{"formula": "interstitial O at the Σ75 (3 -4 0)/(2 -11 10) 52.2° asymmetric grain boundary in CsCl-type NiAl", "case": "site ranked 1 of 141 from the most stable by a learned potential, 0.81 solute atoms per nm²", "xc": "RPBE", "remark": "not checked against measurements; counted from an added atom in the bulk, though it's lower there on a host's site; may depend on the cell's size", "segregation energy from an interstitial site in bulk NiAl (negative if bound) [eV]": -1.91}